First-principles data

The band of the rock of CH3 bonded to Si (the highest in wavenumber of 3 such; 3 modes per cell) at the reacting site before the step O-SiMe3* + WF6 → O-WF5* + SiMe3F (earlier: SiMe3(NMe2) binds at O-H and loses NMe2 as HNMe2) on SiO2(101) (α-cristobalite, 4.9 single silanols/nm²) (slab model with a cell area of 1.6 nm²) was studied in r²SCAN+rVV10 (remark: such values missed their lab check in r2SCAN+rVV10), where its mean harmonic wavenumber weighted by IR intensity equals 857 cm^-1 and its ν̃_harm with H replaced by ²H equals 752 cm^-1.